With optB88-vdW//rev-vdW-DF2, we obtain for HCO on CO/Rh(111) at a precoverage of 9.9 CO/nm² (1.01 nm² cell) (remark: the same calculation in rev-vdW-DF2 missed its lab check on clean surfaces; an adsorbed state may be short-lived) a change in adsorption energy from the clean surface (positive if weaker) of 0.36 eV.
With rev-vdW-DF2, we obtain for MoOCl$_{4}$(ads) on Cl-precovered Mo(110) with an Cl areal density of 8.0 × 10^14 cm⁻² (1.12 nm² cell) (remark: this method missed its lab check on clean surfaces; the layer rearranges into a higher form than its reference, and a lower one may exist; an adsorbed state may be short-lived; it may split as it lands; it binds differently on the clean surface) a change in adsorption energy from the clean surface (positive if weaker) of 4.74 eV.